DFT results

Crystal; Space group; System; Theory; Remark; Result
LaCo3Pd2; Cmmm; -3% uniaxial strain along [010], other dimensions held; HISS; -; "DOS near EF (about ±0.2 eV) 0.281 states/eV per atom; degree of spin polarisation around EF -8.83 %; highest spin moment of any atom 2.217 μB; elastic strain energy 8.309 meV per atom; uniaxial stress σ (positive in tension) -5.158 GPa"
Cu3SrO4; Cmmm, No. 65; -; PBEsol+SOC; -; "DOS near EF (about ±0.2 eV) 0.326 states/eV per atom; highest spin moment of any atom 0.192 μB; highest atom-resolved orbital moment mL in absolute value 0.010 μB"
TiSrSb; I4/mmm, No. 139; +0.5% (110) biaxial strain; DFT (r2SCAN); -; "DOS near EF (about ±0.2 eV) 0.958 states/eV per atom; elastic strain energy 0.434 meV per atom; mean in-plane stress (negative in compression) 0.520 GPa"
NbMo2VC4; Cmmm, No. 65; -; r2SCAN+SOC; -; DOS near EF (about ±0.2 eV) 0.504 states/eV per atom
GaAgTa; P4/nmm, No. 129; -; hybrid DFT (HSE06); -; DOS near EF (about ±0.2 eV) 0.359 states/eV per atom
Cu3Ni; I4/mmm, No. 139; -; DFT (r2SCAN); -; "DOS near EF (about ±0.2 eV) 0.436 states/eV per atom; avg. Fermi velocity vF 5.753 10⁵ m/s; Drude plasma energy ħω_p averaged over directions 6.264 eV; ab-plane unscreened plasma frequency 6.099 eV; free-carrier plasma energy in the c direction 6.582 eV; ρ × λ (directional average) 8.196 10⁻¹⁶ Ω m²"
CoNiAl2; Cm; -; DFT (PBEsol); -; "DOS near EF (about ±0.2 eV) 0.561 states/eV per atom; avg. Fermi velocity vF 3.204 10⁵ m/s; G_VRH 91.66 GPa; VRH Young's modulus 233.8 GPa; Drude plasma energy ħω_p averaged over directions 4.090 eV; ρ × λ (directional average) 11.96 10⁻¹⁶ Ω m²"
Sc2GeSe; R-3m, No. 166; -; hybrid DFT (HSE06); -; DOS near EF (about ±0.2 eV) 0.123 states/eV per atom
BaMgAl; I4/mmm; +2% uniaxial strain along [110]; AM05; -; "DOS near EF (about ±0.2 eV) 0.699 states/eV per atom; elastic strain energy 1.727 meV per atom; uniaxial stress σ (positive in tension) 0.877 GPa"
GaHg3Ba2; Pmm2, No. 25; -; optB88-vdW; doubtful; DOS near EF (about ±0.2 eV) 0.573 states/eV per atom
Ti2Nb2C3; I4/mmm; on the lattice of Ti2W2C3; DFT (r2SCAN); -; DOS near EF (about ±0.2 eV) 0.527 states/eV per atom
RuMn4Ta; F-43m, No. 216; -; WC; -; DOS near EF (about ±0.2 eV) 0.962 states/eV per atom
Ba2N2F; C2/c, No. 15; +1% (001) biaxial strain; r2SCAN+SOC; -; DOS near EF (about ±0.2 eV) 0.375 states/eV per atom
InAgNi; Imma, No. 74; -; r2SCAN+rVV10; -; DOS near EF (about ±0.2 eV) 0.438 states/eV per atom
MoHf3C4; Cmmm, No. 65; -; hybrid DFT (HSE06); -; "DOS near EF (about ±0.2 eV) 0.306 states/eV per atom; G_VRH 212.4 GPa; VRH Young's modulus 507.6 GPa; νH 0.195; longitudinal wave speed cL in a polycrystal 6.835 km s⁻¹; polycrystalline transverse sound velocity 4.207 km s⁻¹"
BaPdAlGa; R3m; -; DFT (PBEsol); -; "DOS near EF (about ±0.2 eV) 0.769 states/eV per atom; avg. Fermi velocity vF 3.736 10⁵ m/s; G_VRH 23.34 GPa; VRH Young's modulus 61.56 GPa; C11 119.4 GPa; C12 56.08 GPa"